First-principles data

- cubic MgO (magnesium oxide) (Fm-3m), in shear on (001) along [100], other stresses relaxed: r²SCAN d(Mg–O) of the most stretched bond at shear strain γ = 17.5% 2.199 Å, d(Mg–O) of the most stretched bond at shear strain γ = 21% 2.259 Å, d(Mg–O) of the most stretched bond at shear strain γ = 24.5% 2.348 Å, d(Mg–O) of the most stretched bond at shear strain γ = 26.2% 2.403 Å, d(Mg–O) of the most stretched bond at shear strain γ = 28% 2.465 Å